Simulation summary

Compound & Method & Remark & Result \\
\hline
amorphous La90Nb10 oxide & r2SCAN with HSE06's shift & a learned potential made the glass & theoretical Tauc gap 4.57 eV; refractive index n at λ = 633 nm 2.097 \\
Ge$_{50}$Te$_{36}$S$_{14}$ glass & r2SCAN with HSE06's shift & a learned potential made the glass; this method failed a lab check: Tauc gap, between like materials & theoretical Tauc gap 0.425 eV \\
50Bi$_2$O$_3$·50Ta$_2$O$_5$ glass & r2SCAN with HSE06's shift & a learned potential made the glass & theoretical Tauc gap 4.03 eV \\
52B$_2$O$_3$·48Al$_2$O$_3$ glass & r2SCAN with HSE06's shift & a learned potential made the glass & theoretical Tauc gap 6.68 eV; refractive index n at λ = 633 nm 1.571 \\
50HfO$_2$·38TiO$_2$·12ZrO$_2$ glass & r2SCAN with HSE06's shift & a learned potential made the glass & theoretical Tauc gap 4.19 eV; refractive index n at λ = 633 nm 2.245 \\
75SiO$_2$·18.8B$_2$O$_3$·6.3P$_2$O$_5$ glass & r2SCAN with HSE06's shift & a learned potential made the glass & theoretical Tauc gap 8.07 eV; refractive index n at λ = 633 nm 1.480 \\
75.1SiO$_2$·10.5Al$_2$O$_3$·14.4ZrO$_2$ glass & r2SCAN with HSE06's shift & a learned potential made the glass & theoretical Tauc gap 6.07 eV; refractive index n at λ = 633 nm 1.548 \\
50ZrO$_2$·30PbO·20TiO$_2$ glass & r2SCAN with HSE06's shift & a learned potential made the glass & theoretical Tauc gap 3.86 eV; refractive index n at λ = 633 nm 2.256 \\
43.3Ta$_2$O$_5$·37.3GeO$_2$·13.4ZnO·6Al$_2$O$_3$ glass & r2SCAN with HSE06's shift & a learned potential made the glass & theoretical Tauc gap 4.90 eV; refractive index n at λ = 633 nm 1.963 \\
amorphous Sb35Ge7Te58 & r2SCAN with HSE06's shift & a learned potential made the glass; this method failed a lab check: Tauc gap, between like materials & theoretical Tauc gap 0.642 eV \\
Ge$_{17}$Se$_{55}$S$_{28}$ glass & r2SCAN with HSE06's shift & a learned potential made the glass; this method failed a lab check: Tauc gap, between like materials & theoretical Tauc gap 1.89 eV \\
Si$_{0.88}$Zr$_{0.12}$O$_{0.878}$N$_{0.748}$ glass & r2SCAN with HSE06's shift & a learned potential made the glass & theoretical Tauc gap 4.17 eV; refractive index n at λ = 633 nm 1.863 \\